DFT results

Formula & Case & Functional & E$_{b}$ of one added C atom [eV] & Effective volume of one added carbon atom [Å3] & Δμ$_{tot}$ of the cell upon incorporation of a single C atom [μB] \\
\hline
gamma-Ni$_{31}$Si$_{12}$ & interstitial C atom (C$_\text{i}$) & r2SCAN & -1.67 & 7.9 & 0.00 \\
β-NiAl & interstitial C atom (C$_\text{i}$) & r2SCAN & -2.83 & 9.3 & 0.00 \\